formula	space group	case	theory	result
SnGe3O8	Cmmm	-	DFT-HSE06	theoretical band-gap energy 3.36 eV
RaBa2SrCe4As8	C2/m	-	DFT-r2SCAN	ρ_calc 5.86 g/cm^3; formation energy ΔE_cp relative to the most competing phases 47 meV atom⁻¹; cohesive energy (E_coh) 4.35 eV/atom
orthorhombic ordered Sn0.5Ge0.5S	Cmcm	-	perturbation theory (r2SCAN)	ε_∞ used in AMSET 10.3
tetragonal VCuLi2Se4	P-42m	temperature: 300	Boltzmann equation in r2SCAN	κ_l,avg (300 K, phonon BTE, r2SCAN) 3.78 W m-1 K-1; lattice thermal conductivity along the least conductive direction at 300 K (r2SCAN) 2.11 W m-1 K-1; κ_L,max/κ_L,min (r2SCAN, 300 K) 3.4; r2SCAN average phonon linewidth-to-frequency ratio at 300 K 2.5 %; ratio of coherence conductivity κ_c to total lattice thermal conductivity κ_L at 300 K (BTE with the r2SCAN functional) 2.21 %